Computed values

Cs2RbI3Br6 (C2/m, monoclinic) was studied in HSE (remark: doubtful), where its orientationally averaged effective hole mass (harmonic average) equals 1.559 m_0.

Within r²SCAN, a (10-10)-oriented Ta4W5 surface (P-3m1, trigonal) (film 11.7 angstroms in thickness) is found to have a calculated VBM–CBM gap of 0.0 eV.

Within HSE, the (100) surface of Cr8N (P42/mnm) (12.4 Å film) is found to have a work function φ of 4.8 eV.

An In substitutional on Pt in PtSSe (P-3m1, trigonal) (1 in every 8 substituted) was studied in DFT-LDA (remark: doubtful: it includes the strain energy of another functional's geometry), where its substitutional energy equals 0.0 eV.

Within r²SCAN, an As substitutional on Ge (site 2 of 7) in SnGe11 (R3, rhombohedral) (1 in every 44 substituted) is found to have a D(E) averaged from about 0.4 eV below to about 0.4 eV above E_F of 0.144 states/eV per atom.

a (001)-oriented CaLa4Te5 surface (I4/mmm, tetragonal) (film 16.0 angstroms in thickness) was studied in HISS, where its work function φ equals 3.0 eV.

a (10-10)-oriented YSeF surface (P6_3/mmc, hexagonal) (film 10.5 angstroms in thickness) was studied in vdW-DF3-opt1 (remark: doubtful: it includes the strain energy of another functional's geometry), where its specific surface energy equals 1.1 J m-2.

a (100)-oriented In2Ga3As2Sb3 surface (Imm2, orthorhombic) (film 4.3 angstroms in thickness) was studied in HSE, where its VBM depth below vacuum equals 5.1 eV.